Simulation summary

compound; space group; case; theory; remark; E_vac − E_VBM [eV]
MgCdSSe(11-20); P3m1, No. 156; 8.3 Å film; PBEsol; -; 6.27
baddeleyite-type HfO2(001); -; 7.8 Å film; PBEsol; -; 7.22
YInAl2N4; R3m; (11-20) surface, 7.8 Å film; PBEsol; -; 4.01
Zn3STe2(11-20); P3m1, No. 156; 4.1 Å film; rSCAN; -; 5.87
orthorhombic LaScO3(001); Pnma, No. 62; 5.6 Å film; PBEsol; -; 5.62
PbSn2O3; P2_1/m, No. 11; atomically thin sheet, 2 layers; r2SCAN+rVV10; -; 4.67
GaAlNAs; P3m1; (11-20) surface, 5.4 Å film; optB88-vdW; -; 5.34
GaPO4; I-4; (100) surface, 7.4 Å film; r2SCAN; -; 8.95
In3Ga2As3Sb2; R3m; (11-20) surface, 8.6 Å film; HSE06; -; 5.13
Pb3Sn2S5(010); C2/m, No. 12; 5.8 Å film; PBE0@PBE; -; 5.19
hexagonal Gd2O3; P-3m1; (0001) surface, 17.5 Å film; r2SCAN; -; 6.15
Na2ReI3Br3; -; atomically thin sheet; PBEsol; -; 6.04
12R-PbI2; -; atomically thin sheet, 2 layers; LDA; -; 6.48
HfTiO4(100); I-4m2, No. 119; 3.9 Å film; r2SCAN; -; 7.54
CdCl2-type CdBr2; -; atomically thin sheet, 3 layers; PBE+D3(BJ); -; 7.20
WMoSSe3; Pmn2_1, No. 31; atomically thin sheet, 3 layers; PBE+D3(BJ); doubtful; 4.45
SnSe2(10-11); P6_222, No. 180; 10.1 Å film; PBE; doubtful: the cells may differ in a second way, such as a distortion that only some of them made, so their differences needn't come from the stated change; 5.97
rhombohedral Al4C3(11-20); -; 5.0 Å film; PBEsol; -; 4.71
CdZnS2; -; (11-20) film, about 8 Å thick (on the ordered crystal's own axes); PBE+D3(BJ); -; 6.07
Pt3S2Se4; -; sheet; PBEsol; -; 5.87
AlGa3Te2Se2; -; atomically thin sheet; r2SCAN; doubtful; 5.38
CdMnBr3Cl; -; atomically thin sheet; WC; doubtful; 5.94
SrH4O3; Pmc2_1, No. 26; atomically thin sheet, 1 layer; revPBE+D3(BJ); -; 5.58
SnGe2SeTe2(11-20); P3m1, No. 156; 8.5 Å film; PBE; -; 4.77